Simulation summary

BeZn2CdTe4 (P-42m); PBEsol+U; calculated smallest direct gap: 1.377 eV
AuAlI4 (I-4); DFT-r2SCAN; conduction-band effective mass: 0.37 m_e